the oxygen vacancy with an added hydrogen atom near the interface of Al2O3 deposited on GaN(0001) (a-Al2O3/GaN(0001) Ga-face, interface 1, 2.7 Å into the a-Al2O3) was studied in HSE06 (remark: one site in one model; one charge is only metastable; includes a wider rearrangement of the stack; this method missed its lab check), where its (+1/-1) charge transition level above the VBM of GaN equals 3.50 eV. Within rev-vdW-DF2, cleavage of adsorbed cyclo[CH(SiI2)CHCHCHCH] into adsorbed cyclopentadienyl and adsorbed SiI2 on the mixed Si/Ti-terminated Ti5Si3(0001) surface (remark: not checked against measurements; the surface itself rearranges; the program warned about an electronic state) is found to have a ΔE of reaction with adsorbates at infinite separation of -1.54 eV. Within HSE06, the polar Pca2₁ phase of ZrO2 with 6.25 cat.% Sr and 6.25 cat.% W (unstressed, one Zr28Sr2W2O64 special quasi-random structure, single-domain, long axis labelled 1, positive 3 along the polarization relative to the fluorite parent phase) (remark: not checked against measurements) is found to have an effective thin-film piezoelectric constant d33,f, clamped in plane, along c of -5.37 pm/V. a C vacancy near the interface of SiO2 on 4H-SiC(11-20) (0.7 Å into the 4H-SiC from interface 1, at a site bonded to 4 Si) was studied in HSE06 (remark: one site in one model; the defect moves or rebonds away from this site; includes a wider rearrangement of the stack; this method missed its lab check), where its thermodynamic transition level ε(0/-1) relative to the valence band maximum of amorphous SiO2 equals 5.28 eV and its (0/-1) charge transition level below the CBM of amorphous SiO2 equals 2.19 eV. The etch step *NiBr + *Br → NiBr2(g) (the Ni is an adatom, and takes Br from the terrace) on NiAl(110) with 4.3 Br per nm² on the terrace (0.92 nm² surface cell) was studied in r2SCAN+rVV10 (remark: not checked against measurements; a structure isn't fully relaxed), where its ΔE_rxn (to adsorbed products) equals 0.07 eV. Within r2SCAN+rVV10, restructured a-Si3N4 with NH2 and NH groups after substituting Br for 0.9 NH2 groups per nm² (1.16 nm² surface cell) (remark: one patch of a glass that a learned potential made; the starting surface has a lower form) is found to have a modification-induced vacuum level shift, measured against the potential deep inside the slab of 0.24 eV. A Hf–vacancy defect pair (Hf_Zr–Vac_O) in monoclinic ZrO2 (P21/c) (charge 0, on the O site with 4 Zr at 2.15 to 2.27 Å, atom: O with 1 Hf at 2.11 Å and 3 Zr at 2.15 to 2.32 Å, 2.1 Å from the defect) was studied in r2SCAN ΔSCF (remark: such values missed their lab check), where its O 1s binding energy shift with respect to the corresponding site in the pristine bulk equals 0.02 eV, its O 1s core-level binding energy shift relative to the average over O sites in the perfect crystal equals 0.24 eV, its O 1s BE shift due to initial-state effects, relative to the same lattice site in the pristine bulk equals 0.07 eV and its final-state term of the O 1s CLS (referenced to the equivalent site in the defect-free bulk) equals -0.05 eV. Within RPBE on rescaled r2SCAN geometries, a free-standing 1.86 nm diameter [100] nanowire of TaAs (I41md) (54 atoms per repeat, as Ta27As27) (remark: not checked against measurements; partly reconstructed from the ideal cut) is found to have an energy ΔE above the bulk crystalline phase (T = 0 K) of 0.450 eV per atom and an excess energy per unit nominal surface area at 0 K of 1.89 J m-2.